Calculated properties

Formula  Case  Functional  Remark  Result
interstitial fluorine in amorphous indium gallium zinc oxide (In:Ga:Zn = 2:1:2)  site where it relaxes to a fluoride ion in the -1 charge state, F coordinated to two Zn (1.94, 2.15 Å) and one In (2.36 Å), Fermi level at the CBM, referenced to ½F$_2$  HSE06 (relaxed in HSE06)  a learned potential made the glass; not checked against measurements; one site in one model; includes a lasting rearrangement of the glass  formation energy of the defect in the -1 charge state -3.28 eV
CH3CH2O adsorbed on Rh(111) precovered with 1.9 acac per nm²  1.57 nm² cell, acac: acetylacetonate  RPBE//rev-vdW-DF2  the same calculation in rev-vdW-DF2 missed its lab check on clean surfaces  E$_{form}$ (ref. CH$_4$(g), H$_2$O(g), H$_2$(g)) 2.79 eV
O vacancy near the Al$_2$O$_3$/In-terminated InP(001) interface  3.5 Å into the amorphous Al2O3 from interface 1, the upper cation-terminated (001) face of InP against Al2O3, at a site bonded to 3 Al, Fermi level at the VBM of InP, against O2 molecules  HISS  one site in one model; not checked against measurements  formation energy, charge state +1 6.09 eV; formation energy, charge state 0 7.17 eV
V_O+H complex in a-SnZnO with Sn:Zn = 1:1  averaged over sites, Fermi level at E$_C$, chemical potentials from ½O$_2$ and ½H$_2$  HISS  a learned potential made the glass; not checked against measurements  formation energy of the defect in the +1 charge state 3.61 eV